A neutral Si-on-Sn antisite in Nb4C2SiSn (space group P-6m2) (32-atom cell) was studied in WC, where its mean density of states in a window of roughly ±0.4 eV centred on EF equals 0.473 states/eV per atom.
Experimentally, bulk AgCl (Fm-3m) has a smallest direct gap of 5.15 eV (single crystal, direct transition at zone centre). Within mTASK, a (100)-oriented AgCl surface (space group P42/mnm) (thickness t = 3.5 Å) is found to have a computed direct band gap of 3.454 eV.
Within r2SCAN, the (11-20) surface of PtCuAl3 (space group P3m1) (6.3 Å film) is found to have a vacuum work function of 4.68 eV.
Within PBEsol, the (11-20) surface of SrCuP (space group P-6m2) (14.1 Å film) is found to have a mean density of states in a window of roughly ±0.2 eV centred on EF of 0.142 states/eV per atom.